Computed values

Calculations on near-interface V_Al, SiO₂ on the polar faces of Al₀.₂₅Ga₀.₇₅N (3.1 Å from interface 1 toward the Al₀.₂₅Ga₀.₇₅N bulk, metal-polar (0001) Al₀.₂₅Ga₀.₇₅N/SiO₂ boundary, bonds to 4 N) with TASK (remark: one site in one model; one charge is only metastable; the defect moves or rebonds away from this site; not converged with the cell's size; an unsure charge correction; the same calculation in HSE06 missed its lab check) yield a (+4/+3) charge transition level above the VBM of Al₀.₂₅Ga₀.₇₅N of -0.78 eV. Calculations on a substitutional P at the Si dangling-bond site (three N neighbours) near the interface between Si₃N₄ and the polar faces of Al₀.₂₅Ga₀.₇₅N (Si₃N₄/Al₀.₂₅Ga₀.₇₅N interface #2 (N-polar, (000-1)), 5.1 Å on the amorphous Si₃N₄ side) with TASK (remark: one site in one model; a metastable level in HSE06; the glass itself may hold the carrier; a nearby site is lower; a lower state of another sort isn't counted; the same calculation in HSE06 missed its lab check) yield a (+1/0) charge transition level above the VBM of Al₀.₂₅Ga₀.₇₅N of 0.87 eV.